At the r²SCAN+SOC level, the (110) surface of Zn2AgSc (F-43m, no. 216) (11.3-Å-thick slab) (remark: doubtful: it includes the strain energy of another functional's geometry) shows a surface energy σ of 1.3 J/m².

According to r²SCAN+rVV10, the (110) surface of CuTiHf (P4/nmm, no. 129) (6.5-Å-thick slab) has a surface energy σ of 2.3 J/m².

At the MACE-MPA-0 (machine-learned potential) level, the (001) surface of Pd2Pt3Fe4 (C2/m, no. 12) (7.7-Å-thick slab) shows a surface energy σ of 2.0 J/m².

At the DFT (PBEsol) level, the (100) surface of AlAgMg6 (I4/mmm, no. 139) (11.2-Å-thick slab) shows a surface energy σ of 0.8 J/m².